First-principles data

Cr4OF11 in P1 by r2SCAN+U → occupation n_3d per Cr atom 3.8, occupied Cr 3d band center relative to the valence band maximum -2.86 eV, occupation n_2p per O atom 4.6, occupied O 2p band center relative to the valence band maximum -3.30 eV, occupation n_2p per F atom 5.6, occupied F 2p band center relative to the valence band maximum -4.37 eV
Ba4TiIr3O12 in R-3m by DFT (r2SCAN) → occupation n_5p per Ba atom 5.9, barium 5p band centre (filled states only, Fermi level at zero) -11.96 eV, occupation n_3d per Ti atom 2.1, titanium 3d band centre (filled states only, Fermi level at zero) -4.28 eV, occupation n_5d per Ir atom 6.7, iridium 5d band centre (filled states only, Fermi level at zero) -3.97 eV
Bi(BF4)3 in P63/m by DFT (r2SCAN) → occupation n_2p per F atom 5.5, occupied F 2p band center relative to the valence band maximum -2.30 eV
cesium lithium lutetium chloride Cs$_2$LiLuCl$_6$ in Fm$\bar{3}$m by r2SCAN+rVV10 → occupation n_5p per Cs atom 6.0, occupied Cs 5p band center relative to the valence band maximum -5.68 eV, occupation n_5d per Lu atom 1.8, occupation n_4f per Lu atom 14, occupied Lu 4f band center relative to the valence band maximum -2.54 eV, occupation n_3p per Cl atom 5.6
CaCN$_2$ in P2$_1$/c by DFT (r2SCAN) → occupation n_2p per C atom 1.9, occupied C 2p band center relative to the valence band maximum -4.54 eV, occupation n_2p per N atom 4.1, occupied N 2p band center relative to the valence band maximum -2.84 eV
Sr-Ca-Ag compound Sr$_3$Ca$_4$Ag$_4$ in Immm by DFT (r2SCAN) → occupation n_4d per Ag atom 9.9, silver 4d band centre (filled states only, Fermi level at zero) -5.01 eV
AgAu8Ge2 in C2/m by DFT (r2SCAN) → occupation n_4d per Ag atom 9.9, silver 4d band centre (filled states only, Fermi level at zero) -4.54 eV, occupation n_5d per Au atom 9.7, gold 5d band centre (filled states only, Fermi level at zero) -4.60 eV, occupation n_4s per Ge atom 1.7, germanium 4s band centre (filled states only, Fermi level at zero) -8.47 eV
bismuth mercury sulfide Bi$_4$HgS$_7$ in Cm by r2SCAN+rVV10 → occupation n_6s per Bi atom 2.0, occupied Bi 6s band center relative to the valence band maximum -10.14 eV, occupation n_6p per Bi atom 2.2, occupation n_5d per Hg atom 9.9, occupied Hg 5d band center relative to the valence band maximum -6.60 eV, occupation n_3p per S atom 4.7